{"formula": "amorphous HfO2 with 6.7 OH per nm²", "case": "tetrakis(dimethylamido)hafnium adsorbed on a full inhibitor layer of (dimethylamino)dimethyl(3,3,3-trifluoropropyl)silane (bound by SiMe2(C2H4CF3)(NMe2) + H* → SiC5H10F3* + C2H7N; 1.7 per nm²), 1.19 nm² cell", "xc": "optB88-vdW//r²SCAN+rVV10", "remark": "not checked against measurements; one patch of a glass that a learned potential made", "molecular adsorption energy (negative if bound) [eV]": -1.05}